According to PBEsol, InO2SeZr4 [P-6m2] (remark: doubtful) has an electron-phonon coupling strength λ of 1.287.
According to r2SCAN, Co3NiSi8 [Pm-3m] (+4.5% biaxial strain in the (110) plane) has an electron-phonon coupling strength λ of 0.424 and an electron MFP at 300 K of 9.998 nm.
According to r2SCAN, AuB2Zr2 [Cmmm] has an electron-phonon coupling strength λ of 0.677 and an electron MFP at 300 K of 5.060 nm.
According to r2SCAN, HfMo2P4Ta [Amm2] (in the unit cell of TaNbMo2P4) has an electron-phonon coupling strength λ of 0.179 and an electron MFP at 300 K of 11.43 nm.
At the r2SCAN level, Mo2TaZr [Fm-3m] shows an electron-phonon coupling strength λ of 0.769 and an electron MFP at 300 K of 4.601 nm.
At the PBEsol level, CuIn [P-1] (in the unit cell of AuIn) shows an electron-phonon coupling strength λ of 0.806 and an electron MFP at 300 K of 6.515 nm.
According to PBEsol, GeLa3 [Pm-3m] (in the unit cell of La3Sn) (remark: doubtful) has an electron-phonon coupling strength λ of 1.873 and an electron MFP at 300 K of 1.057 nm.
At the r2SCAN level, Co4HfSi4Ta [Cmmm] shows an electron-phonon coupling strength λ of 0.227 and an electron MFP at 300 K of 9.948 nm.
At the r2SCAN level, VWPt2 [Cmmm] shows an electron-phonon coupling strength λ of 0.600 and an electron MFP at 300 K of 5.144 nm.
According to PBEsol, V3Ni [Pm-3n] has an electron-phonon coupling strength λ of 0.784 and an electron MFP at 300 K of 1.604 nm.
At the r2SCAN level, CHf2N2V2 [Imm2] shows an electron-phonon coupling strength λ of 0.695 and an electron MFP at 300 K of 1.804 nm.
At the r2SCAN level, In2Y2Zr [Immm] shows an electron-phonon coupling strength λ of 0.503 and an electron MFP at 300 K of 2.658 nm.
According to r2SCAN, AgCa2Cd [Fm-3m] (in the unit cell of Ca2AgIn) has an electron-phonon coupling strength λ of 0.373 and an electron MFP at 300 K of 8.799 nm.
According to r2SCAN, C4TaTi3 [Pm-3m] has an electron-phonon coupling strength λ of 0.382 and an electron MFP at 300 K of 9.576 nm.
At the r2SCAN level, Ag3AuIn2 [Amm2] shows an electron-phonon coupling strength λ of 0.421 and an electron MFP at 300 K of 12.78 nm.
According to r2SCAN, TiIrCu4 [F-43m] has an electron-phonon coupling strength λ of 0.388 and an electron MFP at 300 K of 3.119 nm.